monoclinic MgCd7Te8 [Cm, #8], chlorine dopant on a tellurium site (site 3 of 8), 1/24 substitution / DFT-HSE06 / calculated E_LUMO − E_HOMO: 0.000 eV
orthorhombic Ra2PdO3(100) surface [Immm, #71], 7.9 Å slab / r²SCAN+D3(BJ)-ATM / surface energy γ: 1.1 J m⁻²
MgYCu2 [Fm-3m], (110) surface, 11.6 Å film / MGGAC / workfunction: 3.3 eV
GaAl5P5As [Pm], Te substituting for P (site 1 of 5), 1 in 10 / SOGGA11 / ΔE_sub: 1.2 eV
tetragonal silver aluminate (AgAlO2) [I-42d, #122], (110) slab, 10.5 Å slab / r²SCAN+D3(BJ) / electron affinity (EA): 4.6 eV
tetragonal SrAuZn3 [I4mm, #107], neutral gold monovacancy, supercell size: 25 atoms / r²SCAN+SOC / average DOS within approximately ±0.4 eV of the Fermi level: 0.466 states/eV per atom
monoclinic K2PbZrSe4 [P2/m, #10] / revM06 / calculated max. energy gap near EF: 2.595 eV / calculated E_LUMO − E_HOMO: 2.595 eV
ScPt6In [P4/mmm], Ge substituting for In, 1 in 4 / MACE-MPA-0 (machine-learned potential) / ΔE_sub: 0.4 eV
tetragonal MgRh2NiN [P4/mmm, #123], neutral nitrogen monovacancy, supercell size: 30 atoms / DFT-PBEsol / average DOS within approximately ±0.4 eV of the Fermi level: 0.745 states/eV per atom
FeSi-type PdAl(110) surface, 13.7 Å slab / DFT-PBEsol / average DOS within approximately ±0.2 eV of the Fermi level: 0.369 states/eV per atom
tetragonal MgZn7O8 [I-42m, #121], neutral zinc monovacancy (site 2 of 3), supercell size: 32 atoms, reference: pure elements / SevenNet-l3i5 (machine-learned potential) / defect formation enthalpy ΔHf: 5.3 eV
tetragonal Ti3Ta2NbRu6 [P4mm, #99], tungsten dopant on a tantalum site (site 2 of 2), 1/4 substitution / DFT-r2SCAN / length of lattice vector a: 4.324 angstrom / c-axis lattice parameter: 9.615 angstrom / ⟨d⟩ from the doped site to its 8 NNs: 2.751 angstrom / relative change in volume per atom: -0.583 %
Cd5SSe4 [I-4m2], (100) surface, 6.4 Å film / DFT-PBEsol / electron affinity (EA): 4.2 eV
monoclinic Ca2GaAl2 [C2/m, #12] / DFT-r2SCAN / average DOS within approximately ±0.2 eV of the Fermi level: 0.409 states/eV per atom
tetragonal SrCa3Ag8Al8 [I4mm, #107] / DFT-HSE06 / calculated electronic band gap: 0.0 eV
antifluorite dimagnesium carbide, chlorine dopant on a carbon site, 1/16 substitution / AM05 (remark: doubtful: it includes the strain energy of another functional's geometry) / ΔE_sub: 0.9 eV